Calculated properties

Compound  Space group  Method  Result
NdFe4P12  Im-3  r2SCAN  distance between the nearest iron and phosphorus atoms 2.24 Å; distance between the nearest neodymium and phosphorus atoms 2.99 Å
orthorhombic Sr$_{2}$CuAg$_{3}$  Fmmm, #69  r2SCAN  distance between the nearest copper and silver atoms 2.59 Å; distance between the nearest strontium and silver atoms 3.34 Å
Hf4InAl  C2/m  r2SCAN  distance between the nearest hafnium and aluminum atoms 2.97 Å; distance between the nearest hafnium and indium atoms 3.04 Å
monoclinic ScZr$_{4}$Ti  C2/c, #15  r2SCAN  distance between the nearest zirconium and titanium atoms 2.91 Å; distance between the nearest scandium and zirconium atoms 3.05 Å
orthorhombic ordered InSn$_{0.5}$Si$_{0.5}$P$_{2}$  Fmm2, #42  r2SCAN  distance between the nearest silicon and phosphorus atoms 2.23 Å; distance between the nearest indium and phosphorus atoms 2.55 Å; distance between the nearest tin and phosphorus atoms 2.70 Å
tetragonal ordered Mg$_{0.5}$Zn$_{0.5}$Ni  P4/mmm, #123  r2SCAN  distance between the nearest magnesium and nickel atoms 2.54 Å; distance between the nearest nickel and zinc atoms 2.54 Å
tetragonal Ta$_{4}$Nb$_{3}$Fe  P4/mmm, #123  r2SCAN  distance between the nearest tantalum and iron atoms 2.73 Å; distance between the nearest tantalum and niobium atoms 2.82 Å
orthorhombic Cs$_{2}$RbPbBr$_{5}$  Immm, #71  r2SCAN+rVV10  distance between the nearest lead and bromine atoms 2.86 Å; distance between the nearest cesium and bromine atoms 3.52 Å; distance between the nearest rubidium and bromine atoms 4.02 Å
ZnIn2CrCl6  Cm  r2SCAN+U+rVV10  distance between the nearest zinc and chlorine atoms 2.19 Å; distance between the nearest chromium and chlorine atoms 2.34 Å; distance between the nearest indium and chlorine atoms 2.97 Å
orthorhombic RbGeI$_{3}$  P2$_{1}$2$_{1}$2$_{1}$, #19  r2SCAN+rVV10  distance between the nearest germanium and iodine atoms 2.83 Å; distance between the nearest rubidium and iodine atoms 3.70 Å
monoclinic AgAu$_{3}$Ga  P2$_{1}$/m, #11  r2SCAN  distance between the nearest gold and gallium atoms 2.64 Å; distance between the nearest silver and gallium atoms 2.78 Å
Nb6PtSn  Pm-3  r2SCAN  Nb–Nb nearest-neighbor distance 2.55 Å; distance between the nearest niobium and platinum atoms 2.91 Å; distance between the nearest niobium and tin atoms 2.94 Å
TlCu2OsCl8  P-1  r2SCAN+rVV10  distance between the nearest copper and chlorine atoms 2.24 Å; distance between the nearest osmium and chlorine atoms 2.29 Å; distance between the nearest thallium and chlorine atoms 3.13 Å
DyPdGe  Imm2  r2SCAN  distance between the nearest palladium and germanium atoms 2.54 Å; distance between the nearest dysprosium and palladium atoms 2.94 Å; distance between the nearest dysprosium and germanium atoms 2.97 Å
LuInF6  Fm-3m  r2SCAN  distance between the nearest indium and fluorine atoms 2.07 Å; distance between the nearest lutetium and fluorine atoms 2.13 Å
Ta5W11  Pm  r2SCAN  distance between the nearest tantalum and tungsten atoms 2.74 Å; W–W nearest-neighbor distance 2.74 Å